Computed values

| Compound | Space group | System | Method | Remark | Electron band mass [m0] |
|---|---|---|---|---|---|
| ordered GeS0.5Se0.5 | Pmn21 | - | LDA | - | 0.28 |
| BAl5As6 | Pmm2 | - | GGA-PBEsol | - | 0.32 |
| CsLi6BiO6 | R-3m | - | GGA-PBE | - | 0.44 |
| Mg2SiMoO7 | Cm | - | GGA-PBEsol | - | 3.96 |
| ordered Sn0.5Si0.5C | P3m1 | - | GLLB-SC | - | 0.42 |
| WMoS2Se2 | Pm | -1.5% biaxial strain in the (001) plane | PBE+D3(BJ) | doubtful | 0.50 |
| Pb5Hf4ZrO15 | Cmm2 | - | GGA-PBE | - | 0.33 |
| Zn6S2Se3Te | P3m1 | +1.5% shear strain between [0001] and [1-100] | PBE+D3(BJ)+U | - | 0.14 |
| InBN2 | R3m | - | r²SCAN | - | 0.20 |
| Hg6Si2O7 | C2/m | +0.8% uniaxial strain along [100] | PBE+D3(BJ) | - | 0.66 |
| Mg2TiGeO6 | R3 | -2.4% biaxial strain in the (10-10) plane | AM05 | - | 1.37 |
| delafossite CuRhO2 | R-3m | +1.5% shear strain between [0001] and [1-100] | r²SCAN | doubtful | 0.56 |
| HfF2Br2 | Cmmm | - | PBE+D3(BJ) | doubtful | 1.17 |
| RbPb2I5 | I4/mcm | at 2 GPa | GGA-PBEsol | - | 0.36 |
| TiSi2O6 | C222 | - | GGA-PBEsol | doubtful | 3.16 |
| GeSi5 | Pm | +1.2% shear strain between [010] and [001] | GGA-PBEsol | - | 0.32 |